{"compound": "Si2H6 adsorbate on the Si termination of NbSi2(10-12) with an existing N(CH3)2 adlayer (3.9 N(CH3)2 nm⁻²)", "system": "1.53 nm² cell", "method": "rev-vdW-DF2", "remark": "the layer rearranges into a higher form than its reference, and a lower one may exist; an adsorbed state may be short-lived", "nearest-neighbour Si_ads–Nb_surf distance [Å]": 2.69, "nearest-neighbor distance from adsorbate Si to surface Si [Å]": 2.71, "nearest-neighbour H_ads–Nb_surf distance [Å]": 1.86, "max. Si-H bond length (adsorbate) [Å]": 1.80, "Si–Si bond distance in the adsorbate [Å]": 2.38}